DFT results

zinc blende AlP by HSE06@PBE => calculated band gap 2.3 eV; vs observed: band gap 2.5 eV (300 K)